Calculated properties

Mo-Ni-Au compound Mo2Ni3Au3 (space group No. 59) by SOGGA11 → average DOS within approximately ±0.4 eV of the Fermi level 1.123 states/eV per atom
hafnium chromium aluminum carbide (HfCr2AlC2) (space group No. 194) by r²SCAN → average DOS within approximately ±0.4 eV of the Fermi level 0.410 states/eV per atom, spin polarization around the Fermi energy 42.94 %, Voigt–Reuss–Hill shear modulus 108.7 GPa, polycrystalline Young's modulus (Hill) 264.1 GPa, elastic stiffness constant C11 323.7 GPa, elastic stiffness constant C12 93.02 GPa
Mo2NbSiC4 (space group No. 156), P3m1 configuration, 30% heteroatomic pairs by r²SCAN (remark: doubtful) → average DOS within approximately ±0.4 eV of the Fermi level 0.498 states/eV per atom, energy relative to the P3m1 ordering with 20% unlike pairs 14.02 meV/atom
Cr2Sc2Ba3As2O5 (space group No. 139), under biaxial strain of -2% in the (100) plane by r²SCAN → average DOS within approximately ±0.4 eV of the Fermi level 0.263 states/eV per atom, largest atomic spin magnetic moment 3.418 Bohr magnetons, strain-induced change in total energy 5.425 meV/atom, average in-plane stress (σ_xx + σ_yy)/2 (tensile > 0) -2.470 GPa
Lu-Zn-Ga compound Lu9ZnGa2 (space group No. 65) by HSE → average DOS within approximately ±0.4 eV of the Fermi level 0.770 states/eV per atom
Nb-W-Mo compound Nb3W6Mo2 (space group No. 12) by r2SCAN+rVV10 → average DOS within approximately ±0.4 eV of the Fermi level 0.429 states/eV per atom
scandium hafnium nitride (Sc5HfN5) (space group No. 12), under 6 GPa pressure by WC → average DOS within approximately ±0.4 eV of the Fermi level 0.278 states/eV per atom
MoSn2O6 (space group P42/mnm) by GGA-PBEsol → average DOS within approximately ±0.4 eV of the Fermi level 0.355 states/eV per atom, spin polarization around the Fermi energy 20.15 %, largest atomic spin magnetic moment 0.674 Bohr magnetons
TaPd3TeSe7 (space group No. 6), under uniaxial strain of +1.2% in the [001] direction by mBEEF → average DOS within approximately ±0.4 eV of the Fermi level 0.360 states/eV per atom
Ge3Sc2Se3Te3 (space group No. 160), under biaxial strain of +3.6% in the (0001) plane by TM → average DOS within approximately ±0.4 eV of the Fermi level 0.279 states/eV per atom
CuPTe3 (space group No. 136) by MS-PBEl → average DOS within approximately ±0.4 eV of the Fermi level 0.486 states/eV per atom
Ge3Si2C (space group No. 156), under 2 GPa pressure by GFN1-xTB (tight binding) → average DOS within approximately ±0.4 eV of the Fermi level 0.194 states/eV per atom